First-principles data

[PBEsol in Quantum ESPRESSO on VASP's geometries] an NbOI2-type monolayer of NbOBr2, at +2% biaxial strain, uniform polarization reversal at fixed lattice (remark: not checked against measurements): switching barrier = 64.16 meV per 8-atom cell
[r2SCAN+rVV10] NbOI₂-type NbOCl₂ monolayer, at +2% biaxial strain, uniform polarization reversal at fixed lattice (remark: not checked against measurements): switching barrier = 79.43 meV per 8-atom cell